Computed values

Al1 B1 Hg1 O6 Sn1 (R3) / SCAN+rVV10 (remark: doubtful: the cell and its end members may not have kept one structure) / mixing energy relative to HgB₂SnO₆ and HgAl₂SnO₆ in the R3̄ structure 145.5 meV atom⁻¹